1. reduced-density amorphous InGaZnO₄ (ρ = 4.75 g cm⁻³), O atom (bonded to 2 In and 1 Ga; 3.32 Å from the defect) at an O vacancy (charge +2; the missing O was bonded to 1 In and 2 Ga; nearest metals Ga at 1.9 Å, Ga at 2.0 Å, In at 2.4 Å, Ga at 3.3 Å and Ga at 3.5 Å): LAK on r2SCAN geometries (remark: such values missed their lab check; a learned potential made the glass) ¹⁷O quadrupolar coupling constant C_Q 4.18 MHz